Calculated properties

Task: estimate the r2SCAN+rVV10 result for a Hf atom (in C7H12HfNO2; bonded to 2 O, N and 5 C, and to O of the surface) of the adsorbed product of the step O-Hf(C5H5)(NMe2)2* + H2O2 → O-Hf(C5H5)(NMe2)(OOH)* + HNMe2 (earlier: HfCp(NMe2)3 binds at O-H and loses NMe2 as HNMe2) on α-cristobalite SiO2(101) with 4.9 single silanols per nm² (coverage 0.61 per nm²) (remark: the product may have lower forms).
Answer: smallest bond length d(Hf–O) 1.99 angstrom, maximum Hf–O bond length 2.23 angstrom, bonded Hf–N distance 2.08 angstrom, smallest bond length d(Hf–C) 2.49 angstrom, maximum Hf–C bond length 2.55 angstrom and length of the Hf-O bond to the substrate 1.99 angstrom

Task: estimate the LAK on r2SCAN geometries result for an In atom (bonded to 5 O; to 6 O without the defect; 2.40 Å from the defect) at an O vacancy holding one H (charge +1; as H on metal; the missing O was bonded to 3 In and 1 Ga; nearest metals Ga at 1.8 Å, In at 2.3 Å, In at 2.4 Å, Ga at 3.2 Å and In at 3.3 Å) in amorphous In-Ga oxide (In:Ga = 1:1) (remark: such values missed their lab check, which had only other elements; a learned potential made the glass).
Answer: nuclear quadrupole interaction constant C_Q(¹¹⁵In) -131 MHz

Q: What does PBEsol ΔSCF on r2SCAN geometries give for the C_Si–O_N complex in beta-Si3N4 [P63/m, No. 176] (charge +1, on the N site with 3 Si at 1.73 Å, atom: N with 1 C at 1.40 Å and 2 Si at 1.81 to 1.84 Å, 1.4 Å from the defect) (remark: such values missed their lab check)?
A: The N 1s binding energy shift with respect to the corresponding site in the pristine bulk is 1.70 eV and the N 1s BE shift referenced to the mean over N sites in the pristine host is 1.79 eV.

Task: estimate the HSE06 on r2SCAN geometries result for an O atom (bonded to 3 In and 1 Zn at 2.02 to 2.22 Å) in amorphous In-Ga-Zn oxide (In:Ga:Zn = 5:1:3) (defect-free, quenched sample 2) (remark: such values missed their lab check; a learned potential made the glass).
Answer: electric quadrupole coupling constant C_Q of the O-17 nucleus 2.94 MHz

Task: estimate the PBE0-D3(BJ) on r2SCAN+rVV10 geometries result for the reaction Si-N + H2O → Si-OH + H-N of one molecule with one Si-N bond in amorphous-phase Hf2Si2O5N2 (one site selected as typical, initial bond length 1.69 Å, attacked Si linked to 2 O and 2 N, leaving-group N to 3 Si at 120° and 151° to the bond being broken) (remark: the same calculation in r2SCAN+rVV10 missed its lab check on reaction energies; a learned potential made the glass; other bonds change too; the search is unsure in glasses with a metal; the attacked bond doesn't fully break).
Answer: reaction energy ΔE referenced to the isolated molecule and the bare glass, negative if favorable 0.96 eV

Q: What does PBE0-D3(BJ)//ωB97X-D3(BJ) give for the gas-phase dissociative ionization e⁻ + Sb(iPr)Cl2 → SbCl2⁺ + iPr + 2 e⁻ (remark: not checked against measurements)?
A: The thermochemical threshold Eth(0 K) is 10.53 eV.

Q: What does r2SCAN-D4//ωB97X-D3(BJ) give for the gas-phase dissociative electron attachment e⁻ + In(allyl)Me → In(allyl) + CH3⁻ (remark: not checked against measurements; a structure keeps a stray imaginary mode)?
A: The thermochemical threshold Eth(0 K) is 0.85 eV.

Task: estimate the rev-vdW-DF2//r2SCAN+rVV10 result for the reaction [C2H3O2]* + Mo(PhEt)2 → [C2H3O2]Mo(PhEt)* + PhEt (Mo(PhEt)2 = bis(ethylbenzene)molybdenum) at a full inhibitor layer of acetic acid (bound by AcOH → C2H3O2* + ½ H2; 7.4 per nm²), less one molecule per cell, on bare W(110) (1.48 nm² cell) (remark: not checked against measurements).
Answer: net reaction energy with reactants and products at infinite separation 2.26 eV

Task: estimate the harmonic transition-state theory on RPBE//rev-vdW-DF2 result for the reaction Rh(C2H4)2(Cp)* + O* → Rh(cyclo[CCHCHCHCH])(C2H4)2* + OH* on Rh(211).
Answer: log10 of the forward rate constant in site⁻¹ s⁻¹ at 200 °C and unit coverages -3.4, log10 of the forward rate constant in site⁻¹ s⁻¹ at 300 °C and unit coverages -0.5, log10 of the forward rate constant in site⁻¹ s⁻¹ at 400 °C and unit coverages 1.5 and log10 kb (s⁻¹ per site, unit coverages) at 300 °C -15.0

Task: estimate the scalar-relativistic ωB97M-V result for an isolated pair of neutral P and Ar atoms (lowest electronic state found, head-on collision, by centre-of-mass energy) (remark: not checked against measurements).
Answer: minimum interatomic separation R_min in a collision at 1000 eV 0.4337 angstrom and minimum interatomic separation R_min in a collision at 3000 eV 0.2697 angstrom

Task: estimate the r2SCAN result for an In atom (with a share of the trapped electrons; neighbours O at 2.08, 2.10 and 2.12 Å; nearest metal In at 2.90 Å; 3.64 Å from the defect) at interstitial H (charge -1; as a hydroxyl; nearest metals Ga at 2.3 Å, In at 2.6 Å, Ga at 2.7 Å, In at 3.0 Å and Ga at 3.5 Å) in a-InGaO (In:Ga = 2:1) (remark: not checked against measurements; a learned potential made the glass; it may ionize in a larger cell; metals trap two of the electrons, and in HSE06 such forms are almost never as stable as charge +1; includes a lasting rearrangement of the glass; without the cell's charged background, about 0.2 eV higher per unit of positive charge; with the core hole its sign may differ).
Answer: initial-state In 1s core-level binding energy shift relative to the In average in the defect-free film -0.04 eV and initial-state In 1s core-level binding energy shift relative to the same atom in the defect-free structure -0.31 eV

Q: What does r2SCAN give for Ru on Al's site in alpha-Al2O3 [R-3c] (net spin 3 μB at charge +2 and 2 μB at charge +1) (remark: such values missed their lab check)?
A: The lattice relaxation energy in charge state +2, starting from the relaxed structure of charge state +1 is 0.90 eV, the Huang–Rhys factor S for relaxation in charge state +2 from the geometry of charge state +1 is 10, the effective vibrational energy ħΩ of the charge +2 state along the +2/+1 configuration coordinate is 75 meV, the lattice relaxation energy in charge state +1, starting from the relaxed structure of charge state +2 is 0.94 eV, the Huang–Rhys factor S for relaxation in charge state +1 from the geometry of charge state +2 is 11 and the effective vibrational energy ħΩ of the charge +1 state along the +2/+1 configuration coordinate is 77 meV.

Task: estimate the r2SCAN+rVV10 result for Sr5Ti4O13 in the Ruddlesden-Popper structure ((001) film at -0.5% biaxial strain, space group Ccce) (remark: not checked against measurements).
Answer: strain energy relative to the unstrained cell 13.7 meV per formula unit and mean in-plane stress σ∥ (tension positive) -1.6 GPa

Task: estimate the r2SCAN result for a Ga atom (bonded to 4 O; 2.94 Å from the defect) at interstitial H (charge +1; as a hydroxyl; nearest metals Ga at 2.4 Å, Ga at 2.5 Å, In at 2.5 Å, Ga at 2.8 Å and Ga at 2.9 Å) in amorphous In-Ga oxide (In:Ga = 1:5) (remark: not checked against measurements; a learned potential made the glass; without the cell's charged background, about 0.2 eV higher per unit of positive charge; with the core hole its sign may differ).
Answer: initial-state Ga 1s core-level binding energy shift relative to the Ga average in the defect-free film 0.65 eV and initial-state Ga 1s core-level binding energy shift relative to the same atom in the defect-free structure 0.07 eV

Task: estimate the PBEsol result for a Na_Ga center in GaP (net charge -2 e) (remark: its small supercell probably lowers the symmetry).
Answer: direction-independent on-site spring constant k of sodium 5.5 eV/Å²

Task: estimate the r2SCAN+rVV10 result for a coherent epitaxial Cu film on Nb(110) (1 ML thick).
Answer: electronic work function (EWF) 3.84 eV, shortest distance between the first layer and substrate Nb atoms 2.59 angstrom, q_Bader per atom (first layer) -0.34 e, magnitude of the Hirshfeld spin moment per top-layer atom 0.00 μB and surface d-band center vs. EF, top layer -2.75 eV